DFT results

A vacancy–F defect pair (V<sub>Y</sub>–F<sub>O</sub>) in C-type Y<sub>2</sub>O<sub>3</sub> (charge -2, on the Y site with 6 O at 2.28 Å, atom: Y with 5 O at 2.12 to 2.36 Å and 1 F at 2.40 Å, 2.4 Å from the defect) was studied in r2SCAN ΔSCF (remark: such values missed their lab check, which had only other elements), where its ΔE<sub>B</sub>(Y 3d) relative to the same site in the perfect lattice equals -0.44 eV, its Y 3d core-level shift with respect to the site-averaged pristine bulk value equals -0.47 eV, its Y 3d initial-state CLS vs. the equivalent site in defect-free bulk equals -0.47 eV and its final-state contribution to the Y 3d core-level shift relative to the same site in the perfect crystal equals 0.03 eV.